DFT results

Mo1 Pd7 (P-6m2, hexagonal) by PBEsol → lowest Γ-point phonon frequency excluding acoustic modes (imaginary reported as negative) 42.77 cm^-1
Sr4 Te3 (R-3m, rhombohedral) by GAM → lowest Γ-point phonon frequency excluding acoustic modes (imaginary reported as negative) 37.79 cm^-1